DFT results

Tl4Zn3F10 in I4/mmm by r2SCAN → ΔE_f -2.3 eV/atom